Calculated properties

Crystal	Symmetry	Functional	ΔE$_f$ [eV atom⁻¹]
Ba$_4$Sr$_6$PdPt	Pmmm	MACE-MPA-0 (machine-learned potential)	-0.29
TaNbCo$_2$Si$_4$	P$\bar{4}$m2	RPA@r2SCAN	-0.19
Ag$_2$ScSbSe$_4$	Cmme	PET-MAD-S 1.6 (machine-learned potential)	-0.71
Y3InTe6	R3m	r2SCAN+D3(BJ)	-1.31